Relaxed structures from a DFT study of Si on C's site next to vanadium (V, which isn't a vacancy) on Si's site in SiC (P63mc); 4H polytype, on the quasi-cubic site of C and the quasi-cubic site of Si

They can include metastable forms, forms that only their symmetry keeps from distorting, and reference structures, such as a clean host or a free molecule. Many lattices were held, and may come from another functional. Learned potentials proposed many of the starting structures, and made any amorphous part.

A supercell with the defect (79 C, 80 Si and 1 V atoms, charge -1, net moment 2 μB), relaxed in HSE06:
160
Lattice="-6.1558 10.6622 0 7.6948 -2.6655 -10.0772 -12.3116 -5.3311 0" pbc="T T T"
Si -10.772 2.667 -8.469
C -6.192 -5.271 -8.184
C -3.035 -5.262 -8.183
C -7.693 -2.663 -8.188
C -4.62 -2.661 -8.19
C 1.506 -2.663 -8.187
C 4.535 -2.666 -8.19
C -1.534 -2.634 -8.186
C -9.197 -0.058 -8.184
C -6.149 0 -8.188
C -3.078 -0.006 -8.186
C 0.003 0.009 -8.19
C 3.074 0.001 -8.187
C -1.544 2.636 -8.187
C -7.612 2.67 -8.181
C -4.585 2.663 -8.188
C 1.542 2.666 -8.186
C -6.154 5.334 -8.187
C -3.086 5.326 -8.192
C -0.04 5.263 -8.19
Si -0.016 -3.551 -7.561
Si -6.174 -3.532 -7.557
Si -3.063 -3.517 -7.562
Si -7.683 -0.912 -7.557
Si -4.618 -0.892 -7.564
Si -1.53 -0.873 -7.554
Si 1.532 -0.885 -7.559
Si 4.615 -0.89 -7.56
Si -6.113 1.779 -7.557
Si -3.071 1.764 -7.558
Si 0.005 1.775 -7.557
Si 3.08 1.779 -7.563
Si -7.691 4.446 -7.554
Si -4.618 4.439 -7.561
Si -1.559 4.406 -7.565
Si 1.539 4.444 -7.56
Si -3.121 7.107 -7.565
Si -4.615 -6.041 -7.517
Si -9.078 1.693 -7.516
Si -0.159 7.017 -7.52
C -7.688 -6.225 -5.666
C -9.233 -3.553 -5.667
C -6.161 -3.549 -5.658
C -3.083 -3.546 -5.669
C -10.774 -0.878 -5.666
C -7.693 -0.893 -5.659
C -4.623 -0.893 -5.672
C -1.535 -0.881 -5.654
C 1.534 -0.886 -5.658
C -6.145 1.775 -5.659
C -3.078 1.773 -5.665
C 0.002 1.776 -5.657
C -7.697 4.443 -5.656
C -4.621 4.44 -5.663
C -1.548 4.439 -5.673
C -6.163 7.107 -5.666
C -3.087 7.103 -5.672
C -12.343 1.76 -5.633
C -9.204 1.763 -5.629
C -10.773 4.475 -5.63
Si -10.77 -2.652 -5.053
Si -3.088 -0.005 -5.051
Si 3.088 -0.003 -5.054
Si -10.773 2.666 -5.076
Si -1.54 2.672 -5.051
Si -4.615 7.992 -5.052
Si -6.159 -5.322 -5.026
Si -7.696 -2.665 -5.033
Si -4.621 -2.664 -5.039
Si -1.548 -2.665 -5.05
Si -9.228 -0.004 -5.026
Si -6.156 -0.001 -5.039
Si 0.003 0.004 -5.006
Si -7.681 2.667 -5.025
Si -4.611 2.665 -5.035
Si -9.23 5.342 -5.027
Si -6.157 5.332 -5.038
Si -3.08 5.331 -5.043
Si -0.009 5.323 -5.029
Si -1.551 7.994 -5.029
C -9.208 -5.34 -3.179
C -10.767 -2.639 -3.178
C -6.164 -0.002 -3.151
C -3.106 -0.012 -3.179
C -10.774 2.663 -3.168
C -1.542 2.688 -3.179
C -3.076 5.331 -3.155
C -7.716 7.98 -3.177
C -4.598 7.983 -3.18
C -7.698 -2.667 -3.143
C -4.621 -2.668 -3.149
C -12.314 -0.006 -3.143
C -9.233 0.001 -3.143
C 0 0.001 -3.092
C -13.855 2.666 -3.143
C -7.687 2.67 -3.14
C -4.615 2.665 -3.146
C -12.309 5.332 -3.142
C -9.231 5.328 -3.144
C -6.153 5.333 -3.148
Si -10.693 -4.397 -2.547
Si -7.686 -4.444 -2.51
Si -12.31 -1.782 -2.521
Si -9.231 -1.768 -2.51
Si -6.158 -1.777 -2.517
Si -3.079 -1.778 -2.524
Si -13.851 0.888 -2.519
Si -10.775 0.89 -2.524
Si -7.697 0.892 -2.518
Si -4.628 0.886 -2.516
Si -1.615 0.93 -2.55
Si -9.237 3.549 -2.524
Si -15.392 3.558 -2.521
Si -12.309 3.552 -2.524
Si -6.151 3.558 -2.513
Si -3.076 3.561 -2.517
Si -10.768 6.218 -2.517
Si -7.697 6.213 -2.513
Si -4.609 6.217 -2.518
Si -6.156 8.798 -2.548
C -10.57 -4.327 -0.717
V 0 0 -0.673
C -1.734 0.996 -0.721
C -6.157 8.663 -0.72
C -12.31 -1.783 -0.623
C -6.155 -1.775 -0.622
C -9.215 -1.739 -0.618
C -13.849 0.89 -0.623
C -10.778 0.889 -0.626
C -7.701 0.901 -0.625
C -4.657 0.886 -0.623
C -9.241 3.54 -0.627
C -15.39 3.558 -0.623
C -12.306 3.553 -0.624
C -6.155 3.558 -0.62
C -3.088 3.577 -0.624
C -13.808 6.218 -0.619
C -10.758 6.217 -0.623
C -7.711 6.187 -0.621
C -4.6 6.2 -0.625
C -9.232 8.885 -0.627
Si -10.746 -2.65 0
Si -7.693 -2.665 -0.003
Si -12.315 -0.005 -0.005
Si -9.232 0.019 -0.001
Si -6.178 0.002 -0.002
Si -3.107 0.009 -0.005
Si -13.852 2.667 -0.004
Si -10.776 2.658 -0.002
Si -7.694 2.671 -0.004
Si -4.618 2.665 -0.004
Si -1.558 2.674 -0.001
Si -15.361 5.345 0
Si -12.29 5.33 -0.002
Si -9.236 5.311 -0.002
Si -6.153 5.332 -0.003
Si -3.077 5.331 0
Si -10.77 7.996 -0.005
Si -7.699 7.966 -0.005
Si -4.616 7.976 -0.001
